AlCuTeS (space group Cc), F_S defect | HSE06 | transition level above valence band (+1/-1) 1.36 eV | transition level below conduction band (+1/-1) 1.12 eV
antiperovskite BiSr₃N, Te_Bi defect | r2SCAN+rVV10 with HSE06 band edges | transition level above valence band (+1/0) 0.92 eV | transition level below conduction band (+1/0) 0.01 eV